DFT results

- TlAg2CrCl8 [P2/m]: r2SCAN+U+rVV10 shifted to the HSE06 gap refractive index at 589 nm (at 42° from a) 2.32, refractive index at 589 nm (along b) 2.43, refractive index at 589 nm (at 45° from c) 3.21
- MnRb₂Br₄ [I4/mmm, #139]: r2SCAN+U+rVV10 shifted to the HSE06 gap refractive index at 589 nm (across c) 1.78, refractive index at 589 nm (along c) 1.77
- CoPbRbCl₅ [C2/c, #15]: r2SCAN+U+rVV10 shifted to the HSE06 gap refractive index at 589 nm (nearly perpendicular to the bc plane) 1.79, refractive index at 589 nm (at 5° from c) 1.82, refractive index at 589 nm (along b) 1.82
- Cu₂SrK₂Cl₆ [C2/m, #12]: r2SCAN+rVV10 shifted to the HSE06 gap refractive index at 589 nm (at 7° from c) 1.69, refractive index at 589 nm (along b) 1.70, refractive index at 589 nm (nearly perpendicular to the bc plane) 1.72
- C₂₈H₃₇N₃O₉ [P1, #1]: r2SCAN+rVV10 shifted to the HSE06 gap refractive index at 589 nm (at 27° from a) 1.56, refractive index at 589 nm (at 48° from c) 1.84, refractive index at 589 nm (at 36° from b) 1.86
- palladium dioxide [R3̄m, #166]: r2SCAN+rVV10 shifted to the HSE06 gap refractive index at 589 nm (across c) 3.39, refractive index at 589 nm (along c) 2.62
- C₁₀H₁₈Cu₃N₄O₁₆P₄ [P1̄, #2]: r2SCAN+rVV10 shifted to the HSE06 gap refractive index at 589 nm (at 27° from a) 1.62, refractive index at 589 nm (at 25° from b) 1.78, refractive index at 589 nm (at 57° from c) 1.80
- SrTaO2N [Cc]: r2SCAN shifted to the HSE06 gap refractive index at 589 nm (perpendicular to the bc plane) 2.28, refractive index at 589 nm (along b) 2.55, refractive index at 589 nm (along c) 2.79
- Li₄NBr [R3̄m, #166]: r2SCAN shifted to the HSE06 gap refractive index at 589 nm (across c) 2.03, refractive index at 589 nm (along c) 2.10
- Fe₂Ba₃O₅Te [P4/mmm, #123]: r2SCAN shifted to the HSE06 gap refractive index at 589 nm (across c) 2.52, refractive index at 589 nm (along c) 2.65
- In2Sn2Te5 [C2/m]: r2SCAN+rVV10 shifted to the HSE06 gap refractive index at 589 nm (at 11° from c) 3.36, refractive index at 589 nm (along b) 3.78, refractive index at 589 nm (at 45° from a) 3.80
- Sr7Zr(BO3)6 [R-3]: r2SCAN shifted to the HSE06 gap refractive index at 589 nm (across c) 1.72, refractive index at 589 nm (along c) 1.73
- C₃H₉In [R3̄, #148]: r2SCAN+rVV10 shifted to the HSE06 gap refractive index at 589 nm (across c) 1.68, refractive index at 589 nm (along c) 1.67
- Ba2ErCu3O6 [P4/mmm]: r2SCAN shifted to the HSE06 gap refractive index at 589 nm (across c) 2.44, refractive index at 589 nm (along c) 2.00
- CsMo₄O₂₈P₇ [P1̄, #2]: r2SCAN+U shifted to the HSE06 gap refractive index at 589 nm (at 30° from b) 1.71, refractive index at 589 nm (at 36° from c) 1.73, refractive index at 589 nm (at 23° from a) 1.86
- Ba8As4OF2 [I4/mmm]: r2SCAN+rVV10 shifted to the HSE06 gap refractive index at 589 nm (across c) 2.96, refractive index at 589 nm (along c) 2.97
- Ni₅La₉O₁₉ [Fmm2, #42]: r2SCAN+U shifted to the HSE06 gap refractive index at 589 nm (along a) 2.70, refractive index at 589 nm (along b) 2.78, refractive index at 589 nm (along c) 2.18
- Ga₄SrBaO₈ [P3̄1m, #162]: r2SCAN shifted to the HSE06 gap refractive index at 589 nm (across c) 1.80, refractive index at 589 nm (along c) 1.78
- SrCaN2 [C2/m]: r2SCAN shifted to the HSE06 gap refractive index at 589 nm (nearly perpendicular to the ac plane) 1.80, refractive index at 589 nm (at 19° from c) 1.52, refractive index at 589 nm (at 27° from a) 2.67
- PaHo₃Rb₃S₈ [R3̄m, #166]: r2SCAN+rVV10 shifted to the HSE06 gap refractive index at 589 nm (across c) 2.29, refractive index at 589 nm (along c) 2.06
- Ba₃Zn₃TeO₁₄P₂ [P321, #150]: r2SCAN shifted to the HSE06 gap refractive index at 589 nm (across c) 1.76, refractive index at 589 nm (along c) 1.77
- Mg2HgCdS4 [I-42m]: r2SCAN shifted to the HSE06 gap refractive index at 589 nm (across c) 2.37, refractive index at 589 nm (along c) 2.35
- AgAsO2 [C2]: r2SCAN shifted to the HSE06 gap refractive index at 589 nm (along b) 1.99, refractive index at 589 nm (along c) 2.08, refractive index at 589 nm (perpendicular to the bc plane) 2.12
- GdO(NO3) [Aem2]: r2SCAN+rVV10 shifted to the HSE06 gap refractive index at 589 nm (along a) 1.88, refractive index at 589 nm (along b) 1.92, refractive index at 589 nm (along c) 1.80
- bismuth selenobromide [P6₃mc, #186]: r2SCAN shifted to the HSE06 gap + spin-orbit coupling refractive index at 589 nm (across c) 3.76, refractive index at 589 nm (along c) 3.25
- In₃CsCl₈ [P3̄m1, #164]: r2SCAN+rVV10 shifted to the HSE06 gap refractive index at 589 nm (across c) 1.68, refractive index at 589 nm (along c) 1.75
- C16H17IN2O3 [P-1]: r2SCAN+rVV10 shifted to the HSE06 gap refractive index at 589 nm (at 22° from a) 1.54, refractive index at 589 nm (at 49° from c) 1.90, refractive index at 589 nm (at 30° from b) 2.02
- MnK₂P₂S₇ [P1̄, #2]: r2SCAN+rVV10 shifted to the HSE06 gap refractive index at 589 nm (at 33° from c) 2.23, refractive index at 589 nm (at 45° from a) 2.53, refractive index at 589 nm (at 48° from b) 2.66
- BaAg2GeSe2S2 [C2]: r2SCAN+rVV10 shifted to the HSE06 gap refractive index at 589 nm (nearly perpendicular to the bc plane) 2.59, refractive index at 589 nm (at 10° from c) 2.81, refractive index at 589 nm (along b) 2.82
- PuLi₆O₆ [R3̄m, #166]: r2SCAN shifted to the HSE06 gap refractive index at 589 nm (across c) 1.90, refractive index at 589 nm (along c) 1.79
- apatite-type Mn₃Ba₅O₁₂F: r2SCAN+U shifted to the HSE06 gap refractive index at 589 nm (across c) 1.94, refractive index at 589 nm (along c) 1.95
- PbAuF5 [C2/c]: r2SCAN+rVV10 shifted to the HSE06 gap refractive index at 589 nm (at 27° from c) 1.68, refractive index at 589 nm (along b) 1.89, refractive index at 589 nm (at 37° from a) 1.95